DFT results

DFT (r2SCAN) predicts that the (011) surface plane of monoclinic samarium tungsten silicide (Sm$_{2}$W$_{3}$Si$_{4}$) [No. 14] has a surface energy per unit area of 1.74 J/m2. RPBE predicts that a (211)-oriented cubic Pd-Au-Hg compound Pd$_{2}$AuHg surface [No. 225] has a surface energy per unit area of 0.76 J/m2.